DFT results

DFT-HSE06 gives monoclinic HgZnCdSe$_3$ (Cc) a shortest distance from Zn to its first shell of neighbours of 2.473 Å and a longest distance from Zn to its first shell of neighbours of 2.496 Å.

DFT-r2SCAN gives monoclinic Zn$_3$Al (C2/m) a shortest distance from Zn to its first shell of neighbours of 2.629 Å and a longest distance from Zn to its first shell of neighbours of 2.917 Å.